crystal & space group & method & result \\
\hline
Ru2NiHfB & P4/mmm & r2SCAN & quadrupole coupling size (Ni) 7.24 MHz; highest NQR line (Ni) 3.62 MHz; field gradient Vzz (Ru) 8.92 ×10²¹ V/m²; field gradient's asymmetry (Ru) 0.59; quadrupole coupling size (Ru) 99.2 MHz; highest NQR line (Ru) 28.1 MHz \\
ZrInCuTe3 & P2_1/m & r2SCAN+rVV10 & volume 28.2 Å³/atom \\
Zn3Cu4 & I4/mmm & r2SCAN & resistivity times mean free path along worst axis 8.15 ×10⁻¹⁶ Ω m² \\
L12 Pt3Nd & - & r2SCAN & states at the Fermi level per eV per atom of its element (Nd 5d) 0.26; states at the Fermi level per eV per atom of its element (Pt 5d) 0.68 \\